bilayer of α-In2Se3-type Al2Te3 (fourfold side down) on α-In2Se3-type Al2Te3 (fourfold side up) in AcBbA CbBaC stacking, bottom-up stacking notation, uppercase anions / r²SCAN+rVV10 (remark: not checked against measurements) / energy relative to AcBbA BaAcB stacking -1.85 meV per unit cell / interlayer spacing between the facing atomic planes 3.592 Å / interlayer shear mode of rigid layers 11.2 cm-1 / interlayer breathing mode of rigid layers 19.3 cm-1
bilayer of α-In2Se3-type In2Te3 (fourfold side down) on α-In2Se3-type In2Te3 (fourfold side up) in AcBbA CbBaC stacking, bottom-up stacking notation, uppercase anions / optB86b-vdW (remark: not checked against measurements; a layer's own planes begin to slip between the stable stackings; sensitive to the choice of valence shells) / energy relative to AcBbA BaAcB stacking -14.91 meV per unit cell